DFT results

formula; symmetry; system; method; result
Ag2SiSeTe2; Cmc21; -; DFT (r2SCAN); d_max from Si to its first coordination shell 2.474 Å
Si2CN4; Aea2; -1.5% biaxial strain in the (010) plane; hybrid DFT (HSE06); "d_max from Si to its first coordination shell 1.720 Å; strain component in the direction normal to (010) 0.561 %"
Si5S6; C2/m; -1.6% uniaxial strain along [100]; DFT (r2SCAN); "d_max from Si to its first coordination shell 2.751 Å; mean transverse normal strain -0.001 %"
Y2Re2CSi2; C2/m; at 12 GPa; DFT (r2SCAN); "d_max from Si to its first coordination shell 2.443 Å; dilatation ΔV/V -6.657 %"
Y3Sc2SiTe5; C2/m; -1.6% biaxial strain in the (010) plane; DFT (r2SCAN); "d_max from Si to its first coordination shell 3.013 Å; strain component in the direction normal to (010) 0.471 %"
orthorhombic MnCoSi; -; +2% biaxial strain in the (001) plane; DFT-PBEsol; "d_max from Si to its first coordination shell 2.549 Å; strain component in the direction normal to (001) -1.506 %"
PdNiPtSi2; Pmc21; +1.2% biaxial strain in the (100) plane; DFT (r2SCAN); "d_max from Si to its first coordination shell 2.994 Å; strain component in the direction normal to (100) -1.637 %"
Zr2FeSi2; C2/m; -1% uniaxial strain along [001]; DFT (r2SCAN); "d_max from Si to its first coordination shell 2.888 Å; mean transverse normal strain 0.247 %"
TiMo2Si3Ge3; C2; -1.2% uniaxial strain along [010]; DFT (r2SCAN); "d_max from Si to its first coordination shell 2.817 Å; mean transverse normal strain 0.193 %"
Mn5Co6Si; Immm; +1.5% biaxial strain in the (001) plane; DFT-PBEsol; "d_max from Si to its first coordination shell 2.449 Å; strain component in the direction normal to (001) -1.015 %"
Ti2PdNiSi4; Pm; -1.2% uniaxial strain along [010]; DFT (r2SCAN); "d_max from Si to its first coordination shell 2.912 Å; mean transverse normal strain 0.603 %"
HfTiSiGe; P21/m; +2.4% biaxial strain in the (001) plane; DFT (r2SCAN); "d_max from Si to its first coordination shell 2.864 Å; strain component in the direction normal to (001) -2.077 %"
orthorhombic tridymite (SiO2); C2221; -2% uniaxial strain along [100]; DFT-PBEsol; "d_max from Si to its first coordination shell 1.622 Å; mean transverse normal strain -0.403 %"
TaSi2; C2/m; -1% uniaxial strain along [001]; DFT (r2SCAN); "d_max from Si to its first coordination shell 2.808 Å; mean transverse normal strain 0.147 %"
Ti3Ni4Ge2Si2; Immm; -1% biaxial strain in the (001) plane; DFT (r2SCAN); "d_max from Si to its first coordination shell 2.288 Å; strain component in the direction normal to (001) 0.591 %"
anticotunnite Mg2Si; -; -1.6% uniaxial strain along [001]; DFT (r2SCAN); "d_max from Si to its first coordination shell 3.062 Å; mean transverse normal strain 0.345 %"
SnSi4C3Ge2; Imm2; -0.5% biaxial strain in the (100) plane; r²SCAN+rVV10; "d_max from Si to its first coordination shell 1.917 Å; strain component in the direction normal to (100) 0.216 %"
Ge3Si; P21/m; -1% biaxial strain in the (001) plane; DFT (r2SCAN); "d_max from Si to its first coordination shell 2.408 Å; strain component in the direction normal to (001) 0.417 %"
HfSi4C4Sn; Cm; -1.5% biaxial strain in the (001) plane; DFT (r2SCAN); "d_max from Si to its first coordination shell 1.930 Å; strain component in the direction normal to (001) 0.868 %"
Fe2Co4Si3Ge; Pmm2; -2% uniaxial strain along [001]; DFT-PBEsol; "d_max from Si to its first coordination shell 2.550 Å; mean transverse normal strain 0.521 %"
orthorhombic SiS2; Ibam; -4.5% biaxial strain in the (010) plane; HSE06+D3; "d_max from Si to its first coordination shell 2.110 Å; strain component in the direction normal to (010) 3.220 %"
SnSi4C; Imm2; -2.4% biaxial strain in the (001) plane; DFT (r2SCAN); "d_max from Si to its first coordination shell 2.532 Å; strain component in the direction normal to (001) 2.317 %"
HfNb2Pd15Si3; Cmmm; -0.8% uniaxial strain along [010]; DFT (r2SCAN); "d_max from Si to its first coordination shell 2.453 Å; mean transverse normal strain 0.256 %"
MgSiO3; P21/c; +1% biaxial strain in the (100) plane; DFT (r2SCAN); "d_max from Si to its first coordination shell 1.680 Å; strain component in the direction normal to (100) -0.509 %"